DFT results

[r2SCAN] rhombohedral Ti2GaN [R-3m]: volume = 12.9 Å3/atom